In experiments on CdSe (P63mc), the electron mass is 0.13 m_e (at Γ). We ran r2SCAN+rVV10 on wurtzite CdSe in P6₃mc and found that its conduction-band effective mass is 0.10 mₑ.
When Au1 Ru1 in P6̄m2 is calculated with DFT (PBEsol), the lowest optical-branch frequency at the BZ center (negative for an imaginary mode) is 103.0 1/cm.